formula & functional & average volume per atom [Å³/atom] \\
\hline
kalsilite-type FeKO$_{4}$Si & r²SCAN+U+rVV10 & 15.1 \\